| Crystal | System | Functional | Remark | Result |
|---|---|---|---|---|
| bare β-Si3N4(0001) | C atom (in C3H7O; bonded to H, O and 2 C) of reacted iPrOH (split into C3H7O (on Si) and H (on N)), coverage 0.67 per nm² | r2SCAN+rVV10 | the surface is metastable, as it has a lower form; other products may be lower | bonded C–H distance 1.09 Å; bonded C–O distance 1.44 Å; C-C bond length (min) 1.51 Å; longest C–C bond length 1.52 Å; height above the topmost non-hydrogen atom of the adsorbate-free surface 2.3 Å |
| (101) surface of α-cristobalite SiO₂ with a single-silanol density of 4.9 nm⁻² | C atom (in a molecule with no bond to the surface; bonded to 3 H and N; one of 3 alike) of intact adsorbed AlH3(NMe3), surface coverage 0.61 nm⁻² | r2SCAN+rVV10 | - | bonded C–H distance 1.09 Å; bonded C–N distance 1.48 Å; height above the topmost non-hydrogen atom of the adsorbate-free surface 2.5 Å |
| clean W(110) | C atom (bonded to H, 2 C and Zr, and to W of the surface; one of 2 alike) of intact adsorbed ZrCp(NMe2)3, surface coverage 0.88 nm⁻² | r2SCAN+rVV10 | partly dissociated, with a bond stretched by over 18% | bonded C–H distance 1.10 Å; C-C bond length (min) 1.52 Å; longest C–C bond length 1.55 Å; bonded C–Zr distance 2.55 Å; adsorbate–substrate bond distance d(C–W) 2.29 Å; height above the topmost non-hydrogen atom of the adsorbate-free surface 2.2 Å |
| bare, unpassivated (-111) surface of the monoclinic polymorph of HfO₂ | C atom (in C2H6N; bonded to 3 H and N; one of 4 alike) of the adsorbed product of the step Hf(NMe2)3* → Hf(NMe2)2* + NMe2* (earlier: Hf(NMe2)4 dissociates at its bond to NMe2), surface coverage 0.76 nm⁻² | r2SCAN+rVV10 | the product may have lower forms | bonded C–H distance 1.10 Å; bonded C–N distance 1.45 Å; height above the topmost non-hydrogen atom of the adsorbate-free surface 1.8 Å |
| Ru(0001), with a quarter layer of O in hcp hollows (2×2) | C atom (bonded to 3 H and C; one of 2 alike) of intact adsorbed HNEt2, coverage 0.99 per nm² | r2SCAN+rVV10 | - | bonded C–H distance 1.09 Å; internuclear distance of the carbon-carbon bond 1.51 Å; height above the topmost non-hydrogen atom of the adsorbate-free surface 2.4 Å |
| pristine C54 TiSi₂(001) | C atom (bonded to H, 2 C and Ru, and to Ti of the surface) of intact adsorbed RuCp2, surface coverage 0.64 nm⁻² | r2SCAN+rVV10 | the thin slab distorts; the surface is metastable, as it has a lower form; partly dissociated, with a bond stretched by over 18%; a bond of the surface opens | bonded C–H distance 1.10 Å; C-C bond length (min) 1.45 Å; longest C–C bond length 1.53 Å; bonded C–Ru distance 2.23 Å; adsorbate–substrate bond distance d(C–Ti) 2.37 Å; height above the topmost non-hydrogen atom of the adsorbate-free surface 2.2 Å |
| (111)-oriented silicon with its outermost atoms capped 1:1 by CH₃ | surface C atom (bonded to 3 H, and to F of the adsorbate; 3.1 Å above the adsorbate-free surface's top heavy atom) beside reacted XeF2 (split into Xe (with no bond to the surface), CH3F (with CH3 from the slab, with no bond to the surface) and F (on Si)), surface coverage 0.87 nm⁻² | r2SCAN+rVV10 | other products may be lower | bonded C–H distance 1.09 Å; length of the C-F bond to the adsorbed species 1.39 Å |
| clean (101) face of TiO₂ in the anatase structure | C atom (in C3H7O; bonded to H, O and 2 C) of the adsorbed product of the step Ti(OiPr)4 → Ti(OiPr)3* + OiPr*, surface coverage 0.86 nm⁻² | r2SCAN+rVV10 | the product may have lower forms | bonded C–H distance 1.10 Å; bonded C–O distance 1.42 Å; internuclear distance of the carbon-carbon bond 1.52 Å; height above the topmost non-hydrogen atom of the adsorbate-free surface 2.2 Å |
| clean Cu₂O(111) surface | C atom (bonded to 3 H and C; one of 2 alike) of intact adsorbed Ru(EtCp)2, surface coverage 0.81 nm⁻² | r2SCAN+rVV10 | another termination may be more stable; the surface is metastable, as it has a lower form | bonded C–H distance 1.09 Å; internuclear distance of the carbon-carbon bond 1.52 Å; height above the topmost non-hydrogen atom of the adsorbate-free surface 2.4 Å |